DFT results

Calculations on a two-dimensional (2D) nanosheet of InAgI4 in P2/m, No. 10 (2L) with HSE06 yield an E_vac − E_CBM of 4.81 eV.
With WC, we obtain for t-HfO2(100) surface (film thickness 10.8 Å) an E_vac − E_CBM of 2.06 eV. In experiments on HfO2 (phase not stated), the electron affinity is 2.5 eV.
With HSEsol, we obtain for Zn2MgO3(11-20) surface in P3m1, No. 156 (film thickness 6.5 Å) an E_vac − E_CBM of 3.46 eV.
With PBE+D3, we obtain for CdMg5O6(100) surface in C2/m, No. 12 (film thickness 9.2 Å) an E_vac − E_CBM of 3.60 eV.
Calculations on KCsSe(110) surface in F-43m, No. 216 (film thickness 5.7 Å) with revTPSS yield an E_vac − E_CBM of 1.12 eV.
With LDA, we obtain for a two-dimensional (2D) nanosheet of AsI3 in P-31m, No. 162 (2L) an E_vac − E_CBM of 4.32 eV.
With r²SCAN, we obtain for rutile GeO2(110) surface (film thickness 12.5 Å) an E_vac − E_CBM of 5.99 eV.
Calculations on Ge5STe4(010) surface in Cm, No. 8 (film thickness 4.1 Å) with HSE06@PBE yield an E_vac − E_CBM of 3.80 eV.
With PBE, we obtain for the (11-20) surface of GeSi2 in P3m1 (3.9 Å film, hydrogen-capped) an E_vac − E_CBM of 2.89 eV.
Calculations on a two-dimensional (2D) nanosheet of 4H-SnS2 (1 layer thick) with HSE06 yield an E_vac − E_CBM of 4.98 eV. In experiments on SnS2 (P-3m1), the electron affinity is 4.16 eV (single crystal, 300 K, slight surface contamination, possible band bending, XPS and IPES).
Calculations on a two-dimensional (2D) nanosheet of WSeTe with r²SCAN yield an E_vac − E_CBM of 3.38 eV.
With PBEsol, we obtain for the (100) surface of rutile TiO2 in P42/mnm (6.9 Å film) an E_vac − E_CBM of 5.69 eV. As measured, TiO2 (rutile, P42/mnm) has an electron affinity of 4 eV (single crystal, vacuum-reduced n-type, derived using Au work function 4.9 eV, Au Schottky barrier height).
With r2SCAN+rVV10, we obtain for the (11-20) surface of BiGaO3 in R3c (11.0 Å film) an E_vac − E_CBM of 3.98 eV.
With LDA, we obtain for a sheet of Ge2SSe in P21/m (3 layers) an E_vac − E_CBM of 3.90 eV.
Calculations on TaAgO3(11-20) surface in R-3c, No. 167 (film thickness 11.0 Å) with optB86b-vdW yield an E_vac − E_CBM of 3.91 eV.
With PBE+D3(BJ), we obtain for a sheet of Pd3P2S8 in P-3m1 (2 layers) an E_vac − E_CBM of 4.67 eV.
Calculations on a two-dimensional (2D) nanosheet of MoSSe in P3m1, No. 156 (1 layer thick) with rev-vdW-DF2 (remark: doubtful) yield an E_vac − E_CBM of 3.80 eV.
Calculations on a two-dimensional (2D) nanosheet of romarchite (SnO) (4L) with rev-vdW-DF2 yield an E_vac − E_CBM of 3.95 eV. Measurements on SnO (P4/nmm) find an electron affinity of 3.8 eV (printed film about 4 nm thick, UPS).
With r²SCAN, we obtain for monoclinic WZnSr2O6(010) surface (film thickness 5.6 Å) an E_vac − E_CBM of 1.94 eV.
Calculations on the (100) surface of Tl2AlInSe4 in I-42m (12.0 Å film) with HSE06@PBE yield an E_vac − E_CBM of 4.83 eV.
Calculations on a two-dimensional (2D) nanosheet of Sb4S3Te3 with SCAN yield an E_vac − E_CBM of 4.75 eV.
Calculations on In2S2Se(100) surface in C2, No. 5 (film thickness 19.8 Å) with rVV10 yield an E_vac − E_CBM of 5.69 eV.
Calculations on a two-dimensional (2D) nanosheet of BiSbSeTe2 in R3m, No. 160 (1 layer thick) with PBE+D3(BJ) (remark: doubtful) yield an E_vac − E_CBM of 4.40 eV.
Calculations on a (0001) surface slab of MgO (around 11 angstroms thick, outermost magnesium swapped out for zinc) with MS2 yield an E_vac − E_CBM of 3.80 eV.